Simulation summary

Formula & Symmetry & Case & Functional & Remark & Result \\
\hline
1T-silicon ditelluride & - & Cd at the Si position, 1 in 9 & r²SCAN+rVV10 & doubtful & electronic density of states near the Fermi level (within about 0.4 eV) 0.371 states/eV per atom \\
tetragonal MgTi2Pt2 & P4/mbm & - & HISS & - & electronic density of states near the Fermi level (within about 0.4 eV) 0.397 states/eV per atom \\
orthorhombic ScRh4Ga3 & Pmmm & neutral C interstitial, 32-atom cell & r²SCAN+rVV10+SOC & - & electronic density of states near the Fermi level (within about 0.4 eV) 0.315 states/eV per atom \\
trigonal Hf2Ni3CuAl2 & P3m1 & neutral vacant Al site (next to 6 Ni), 32-atom cell & WC & - & electronic density of states near the Fermi level (within about 0.4 eV) 0.574 states/eV per atom \\
Mg3TiNi4 & P4/mmm & Cu substituting for Ni (9-fold site), 1 in 16 & HSE06 hybrid DFT & - & electronic density of states near the Fermi level (within about 0.4 eV) 0.421 states/eV per atom \\
orthorhombic TiCoAs & Pnma & - & HSE06 hybrid DFT & - & electronic density of states near the Fermi level (within about 0.4 eV) 0.249 states/eV per atom \\
Ca2LaIn9 & P4/mmm & - & r²SCAN+SOC & - & electronic density of states near the Fermi level (within about 0.4 eV) 0.472 states/eV per atom \\
trigonal Ba3Ru2NiO9 & P-3m1 & neutral vacant Ba site (site 2 of 2), 30-atom cell & DFT (PBEsol) & not the ground state; doubtful: the moment doesn't fit the electron count, so bands are partly filled on this k-mesh & electronic density of states near the Fermi level (within about 0.4 eV) 0.559 states/eV per atom; spin polarization ratio near the Fermi energy -13.97 %; M_tot per cell 5.551 μB; highest spin magnetic moment among all atomic sites 1.596 μB \\